With transition-state theory on r2SCAN+rVV10 (no better than guessing on published processes), we obtain for the initial uptake of RuO4 after the inhibitor aniline (100 Pa; a full layer wherever it stays) on bare Ru(0001) against SiOCH (modelled by methylated amorphous SiO2 with 2.8 Si-CH3 and 1.4 OH per nm²) (precursor gas at 10 Pa) (remark: this method missed its lab check on sticking probabilities; first steps on ideal surfaces, not a film's selectivity; one patch of a glass that a learned potential made; the slab may have a lower form; this approach missed its lab check on selectivity; uptake on Ru(0001) may be too high; uptake on SiOCH is rough) a log10 of the uptake selectivity for Ru(0001) over SiOCH (ratio of rates) at 150 °C of 13.2, a log10 of the uptake selectivity for Ru(0001) over SiOCH (ratio of rates) at 250 °C of 11.5 and a log10 of the uptake selectivity for Ru(0001) over SiOCH (ratio of rates) at 350 °C of 10.2.